| formula | space group | case | method | result |
|---|---|---|---|---|
| NbCu2Ga | P4/mmm | - | BEEF-vdW | volume per atom 15 Å3/atom |
| orthorhombic Ni5Ga6 | Immm | (001) surface, 11.9 Å film | DFT-r2SCAN | N(E) within ~0.2 eV of EF 0.431 states/eV per atom |